Calculated properties

LDA gives NbPd3 (I4/mmm) (on the lattice of NbNi3) a computed VBM–CBM gap of 0.00 eV. vdW-DF-C09 predicts that tetragonal Sr2ZnN2 (I4/mmm) (+1.5% biaxial strain parallel to (001)) has a computed VBM–CBM gap of 0.71 eV. r2SCAN predicts that trigonal TaMoC2 (P-3m1) has a computed VBM–CBM gap of 0.00 eV. rev-vdW-DF2 predicts that AlBN2 (Cm) (-0.5% biaxial strain in the (001) plane) has a computed VBM–CBM gap of 2.93 eV. PBE predicts that sphalerite (ZnS) has a computed VBM–CBM gap of 2.22 eV. In experiments on it, the band gap is 3.68 eV (cubic, 298 K). PBEsol predicts that trigonal GeSi3 (P3m1) has a computed VBM–CBM gap of 0.28 eV. HSE06@PBE gives Cs2AgSbCl6 double perovskite (Fm-3m) a computed VBM–CBM gap of 2.28 eV. PBEsol gives rutile-type ZnF2 (under 6 GPa pressure) a computed VBM–CBM gap of 3.41 eV. Measurements on ZnF2 (P42/mnm) at ambient pressure find a band gap of 7.0 eV. HSE06@PBE gives wurtzite SiGe (-2.4% biaxial strain parallel to (0001)) a computed VBM–CBM gap of 0.84 eV. In the lab, Si0.5Ge0.5 (alloy, amorphous) shows an optical gap of 1.45 eV (film, hydrogenated a-Si,Ge:H, about 50 at.% Ge, glow discharge, Tauc plot). PBE predicts that tetragonal Zr3NbN4 (P4/mmm) has a computed VBM–CBM gap of 0.00 eV. BLYP predicts that hcp Zn (P63/mmc) (under 15 GPa pressure) has a computed VBM–CBM gap of 0.00 eV. Experimentally, Zn (P63/mmc) at ambient pressure has a band gap of 0 eV (a metal, no gap). TASK gives marcasite-type FeSe2 (Pnnm) (+1.2% biaxial strain in the (100) plane) a computed VBM–CBM gap of 0.91 eV. In experiments on unstrained FeSe2 (Pnnm), the band gap is 0.9 eV. GW (G0W0@PBE) predicts that BeCdSSe (P3m1) has a computed VBM–CBM gap of 2.06 eV. HSE06@PBE predicts that rhombohedral K4ZnAs2 (R-3m) has a computed VBM–CBM gap of 1.34 eV. PBE predicts that tetragonal ScYAl2N4 (P4mm) has a computed VBM–CBM gap of 0.30 eV. GW (G0W0@PBE) predicts that HAlO2 (Pmn21) (+1.5% biaxial strain in the (001) plane) has a computed VBM–CBM gap of 8.48 eV.